HSE run on ordered Ga0.75Al0.25P (P-43m), Sb atom occupying a Ga lattice site, atomically ordered alloy finished: shortest Sb–P bond length, q = +2 = 2.48 Å, magnitude of the Sb displacement from its lattice site for defect charge +2 = 0.01 Å, shortest Sb–P bond length, q = 0 = 2.58 Å, magnitude of the Sb displacement from its lattice site for defect charge 0 = 0.18 Å